At the r2SCAN, for the best-conducting or the mean polarisation level, Sc9Al3N2 (P-3m1, #164) (remark: above a zero of ε1 at 0.82 eV that is too damped to count) shows a first plasmon energy E_p (best-conducting or mean polarisation) of 13.64 eV.